Calculated properties

crystal	symmetry	functional	result
cubic SrCuGa	P213, No. 198	r2SCAN	magnitude of the Cu quadrupole coupling constant 26.1 MHz; highest nuclear quadrupole resonance frequency of copper 13.1 MHz; gallium electric field gradient (Vzz) 8.83 ×10²¹ V/m²; ηQ(Ga) 0.00; magnitude of the Ga quadrupole coupling constant 36.5 MHz; highest nuclear quadrupole resonance frequency of gallium 18.3 MHz
tetragonal IrCuZn2	P4/mmm, No. 123	r2SCAN	magnitude of the Zn quadrupole coupling constant 18.6 MHz; highest nuclear quadrupole resonance frequency of zinc 5.58 MHz
cubic Sr2NbWO6	Fm-3m, No. 225	r2SCAN+U	magnitude of the Nb quadrupole coupling constant 3.42 MHz; highest nuclear quadrupole resonance frequency of niobium 0.569 MHz; tungsten electric field gradient (Vzz) -0.38 ×10²¹ V/m²; ηQ(W) 0.00; oxygen electric field gradient (Vzz) 1.96 ×10²¹ V/m²; ηQ(O) 0.26
monoclinic Rb2CuAmCl6	C2/m, No. 12	r2SCAN+rVV10	magnitude of the Cu quadrupole coupling constant 20.7 MHz; highest nuclear quadrupole resonance frequency of copper 10.4 MHz
monoclinic Ba2CoInO5	P21, No. 4	r2SCAN+U	magnitude of the In quadrupole coupling constant 142 MHz; highest nuclear quadrupole resonance frequency of indium 23.5 MHz
CsRb2ZnH5	I4/mcm	r2SCAN	magnitude of the Rb quadrupole coupling constant 10.4 MHz; highest nuclear quadrupole resonance frequency of rubidium 5.18 MHz; zinc electric field gradient (Vzz) -1.00 ×10²¹ V/m²; ηQ(Zn) 0.00; magnitude of the Zn quadrupole coupling constant 2.94 MHz; highest nuclear quadrupole resonance frequency of zinc 0.882 MHz
tetragonal Sr2Cr2OSe2F2	I4/mmm, No. 139	r2SCAN	magnitude of the Cr quadrupole coupling constant 17.5 MHz; highest nuclear quadrupole resonance frequency of chromium 8.89 MHz; oxygen electric field gradient (Vzz) -6.33 ×10²¹ V/m²; ηQ(O) 0.00; magnitude of the O quadrupole coupling constant 3.92 MHz; highest nuclear quadrupole resonance frequency of oxygen 1.17 MHz
tetragonal SrLa2InN	P4/mmm, No. 123	r2SCAN+rVV10	magnitude of the La quadrupole coupling constant 134 MHz; highest nuclear quadrupole resonance frequency of lanthanum 28.7 MHz; indium electric field gradient (Vzz) 2.73 ×10²¹ V/m²; ηQ(In) 0.00; magnitude of the In quadrupole coupling constant 51.0 MHz; highest nuclear quadrupole resonance frequency of indium 8.51 MHz
monoclinic SrBi2F8	C2/m, No. 12	r2SCAN	magnitude of the Bi quadrupole coupling constant 97.0 MHz; highest nuclear quadrupole resonance frequency of bismuth 15.8 MHz
tetragonal Hf2NiAl8	P4/mmm, No. 123	r2SCAN	magnitude of the Ni quadrupole coupling constant 8.67 MHz; highest nuclear quadrupole resonance frequency of nickel 4.33 MHz
rhombohedral CaAu4In2Al	R-3m, No. 166	r2SCAN	magnitude of the In quadrupole coupling constant 169 MHz; highest nuclear quadrupole resonance frequency of indium 28.2 MHz; aluminum electric field gradient (Vzz) 1.33 ×10²¹ V/m²; ηQ(Al) 0.00; magnitude of the Al quadrupole coupling constant 4.73 MHz; highest nuclear quadrupole resonance frequency of aluminum 1.42 MHz
Nb4GeB2As	P-6m2	r2SCAN	magnitude of the B quadrupole coupling constant 0.070 MHz; highest nuclear quadrupole resonance frequency of boron 0.035 MHz; arsenic electric field gradient (Vzz) -5.26 ×10²¹ V/m²; ηQ(As) 0.00; magnitude of the As quadrupole coupling constant 39.5 MHz; highest nuclear quadrupole resonance frequency of arsenic 19.8 MHz